Simulation summary

Within scalar-relativistic LDA, an isolated pair of neutral Sr and Ru atoms (lowest electronic state found, classical scattering by the repulsive part of the potential, by centre-of-mass energy) (remark: not checked against measurements) is found to have a momentum-transport cross section for collisions at 100 eV of 4.48 Å², a momentum-transport cross section for collisions at 300 eV of 2.98 Å², a momentum-transport cross section for collisions at 1000 eV of 1.70 Å² and a momentum-transport cross section for collisions at 3000 eV of 0.885 Å². Within scalar-relativistic ωB97M-V, a pair of neutral Zn and Rh atoms in vacuum (lowest electronic state found, classical scattering by the repulsive part of the potential, by centre-of-mass energy) (remark: not checked against measurements) is found to have a momentum-transport cross section for collisions at 100 eV of 4.17 Å², a momentum-transport cross section for collisions at 300 eV of 2.62 Å², a momentum-transport cross section for collisions at 1000 eV of 1.44 Å² and a momentum-transport cross section for collisions at 3000 eV of 0.785 Å².